DFT results

We ran PBE+U on BiMnF6 (Cmme, No. 67) and found that its calculated k-mesh bandgap (can be wider than the actual bandgap, values under 0.1 eV given as 0) is 1.60 eV. We ran PBE+U on K3Mn6O13 (C2/m, No. 12) and found that its calculated k-mesh bandgap (can be wider than the actual bandgap, values under 0.1 eV given as 0) is 0.00 eV. We ran PBE+U on TiMnO3F2 (P2_1/m, No. 11) and found that its calculated k-mesh bandgap (can be wider than the actual bandgap, values under 0.1 eV given as 0) is 0.00 eV. When Sr4Mn2V2O9 (Fmmm, No. 69) is calculated with r²SCAN, the calculated k-mesh bandgap (can be wider than the actual bandgap, values under 0.1 eV given as 0) is 0.00 eV. We ran PBE on Nd3Mn3Sb4 (Fdd2, No. 43) (remark: 4f levels left out) and found that its calculated k-mesh bandgap (can be wider than the actual bandgap, values under 0.1 eV given as 0) is 0.00 eV. When K6PbNiO5 (P-1, No. 2) is calculated with r²SCAN, the calculated k-mesh bandgap (can be wider than the actual bandgap, values under 0.1 eV given as 0) is 1.34 eV. We ran r²SCAN on MnCr4O7 (Cc, No. 9) and found that its calculated k-mesh bandgap (can be wider than the actual bandgap, values under 0.1 eV given as 0) is 0.46 eV. We ran r²SCAN on Cs2LiNi3F12 (C2/m) and found that its calculated k-mesh bandgap (can be wider than the actual bandgap, values under 0.1 eV given as 0) is 0.60 eV. We ran PBE+U on Mn2Ir2O7 (Fd-3m, No. 227) and found that its calculated k-mesh bandgap (can be wider than the actual bandgap, values under 0.1 eV given as 0) is 0.00 eV. When Gd2Ni3In9 (Cmcm, No. 63) is calculated with PBE+U, the calculated k-mesh bandgap (can be wider than the actual bandgap, values under 0.1 eV given as 0) is 0.00 eV. When Sr2NiBi2O6 (Cmce) is calculated with PBE+U, the calculated k-mesh bandgap (can be wider than the actual bandgap, values under 0.1 eV given as 0) is 0.00 eV. We ran r²SCAN on AgCuCrO3 (Pnna) and found that its calculated k-mesh bandgap (can be wider than the actual bandgap, values under 0.1 eV given as 0) is 0.00 eV. When Ho9V4Ge (P63/mmc) is calculated with PBE (remark: 4f levels left out), the calculated k-mesh bandgap (can be wider than the actual bandgap, values under 0.1 eV given as 0) is 0.00 eV. We ran r²SCAN on Cu2CoSiO4 (Pmn2_1, No. 31) and found that its calculated k-mesh bandgap (can be wider than the actual bandgap, values under 0.1 eV given as 0) is 0.49 eV. When SrMn3Ge4O12 (Im-3, No. 204) is calculated with r²SCAN, the calculated k-mesh bandgap (can be wider than the actual bandgap, values under 0.1 eV given as 0) is 0.22 eV. When MnNi2O4 (Fd-3m, No. 227) is calculated with r²SCAN, the calculated k-mesh bandgap (can be wider than the actual bandgap, values under 0.1 eV given as 0) is 0.00 eV. We ran PBE on Sm2Co12TlSn11 (P-6m2, No. 187) (remark: 4f levels left out) and found that its calculated k-mesh bandgap (can be wider than the actual bandgap, values under 0.1 eV given as 0) is 0.00 eV. When Nd2Ni2In (P4/mbm) is calculated with PBE (remark: 4f levels left out), the calculated k-mesh bandgap (can be wider than the actual bandgap, values under 0.1 eV given as 0) is 0.00 eV. When TbMnSi2 (Pnma) is calculated with PBE (remark: 4f levels left out), the calculated k-mesh bandgap (can be wider than the actual bandgap, values under 0.1 eV given as 0) is 0.00 eV. When Tb2VFeO6 (P21/c) is calculated with r²SCAN (remark: 4f levels left out), the calculated k-mesh bandgap (can be wider than the actual bandgap, values under 0.1 eV given as 0) is 0.20 eV. When NaCoTi2O6 (P4mm) is calculated with r²SCAN, the calculated k-mesh bandgap (can be wider than the actual bandgap, values under 0.1 eV given as 0) is 1.31 eV. When EuAuAl (Pnma, No. 62) is calculated with PBE+U, the calculated k-mesh bandgap (can be wider than the actual bandgap, values under 0.1 eV given as 0) is 0.00 eV. We ran PBE+U on KNa2CrO3 (P42/mnm) and found that its calculated k-mesh bandgap (can be wider than the actual bandgap, values under 0.1 eV given as 0) is 1.34 eV. We ran PBE on Er3FeGe3 (Cmcm, No. 63) (remark: 4f levels left out) and found that its calculated k-mesh bandgap (can be wider than the actual bandgap, values under 0.1 eV given as 0) is 0.00 eV.